First-principles data

1. interstitial O in amorphous InGaZnO$_4$ (cooling rate of 3 × 10¹² K/s), at a site where it rests at charge 0 as a peroxide ion, with O bonded to Zn at 2.08 Å, Ga at 2.20 Å, Zn at 2.21 Å, and O bonded to Ga at 1.93 Å, In at 2.20 Å: DD-PBE0 (remark: a learned potential made the glass; not checked against measurements, and a related check on crystals missed; a single hole may be bound too weakly; one site in one model) effective electron–electron correlation energy U 0.06 eV